Computed values

Calculations on neutral interstitial iridium (Ir_i) in Ir3RhSi4 (space group #6) (vs. pure elements, 32 atoms/cell) with HSE06 (remark: doubtful: it includes the strain energy of another functional's geometry) yield a formation energy of 2.64 eV.

With PET-OMat-S+D3(BJ) (machine-learned potential), we obtain for a neutral antimony-on-iodine antisite defect (Sb_I) in SbSI (space group #12) (vs. pure elements, 36 atoms/cell) a formation energy of 2.64 eV.

With OFR2, we obtain for a neutral titanium-on-hafnium antisite defect (Ti_Hf) in HfTiInAl (space group #99) (vs. pure elements, 32 atoms/cell) (remark: doubtful: it includes the strain energy of another functional's geometry) a formation energy of 0.00 eV.

Calculations on a neutral aluminum-on-gold antisite defect (Al_Au) (8-fold site) in YAu2Al4Si (space group #129) (vs. pure elements, 32 atoms/cell) with PBEsol yield a formation energy of 2.53 eV.

Calculations on a neutral vacant aluminum site (Va_Al) in Hf3CrAl3Ge2 (space group #157) (vs. pure elements, 27 atoms/cell) with MACE-MPA-0 (machine-learned potential) yield a formation energy of 1.77 eV.

Calculations on a neutral aluminum-on-arsenic antisite defect (Al_As) in InAlPAs (space group #115) (vs. pure elements, 32 atoms/cell) with r²SCAN+D3(BJ)-ATM+SOC yield a formation energy of 3.30 eV.

With PET-OMat-S (machine-learned potential), we obtain for a neutral vacant iridium site (Va_Ir) in YIrGe (space group #62) (vs. pure elements, 24 atoms/cell) a formation energy of 1.93 eV.

With PET-OMat-S+D3(BJ) (machine-learned potential), we obtain for a neutral Ga vacancy (next to 4 As) in In2Ga2As3Sb (space group Pmm2) (32-atom cell, from the pure elements) a formation energy of 2.61 eV.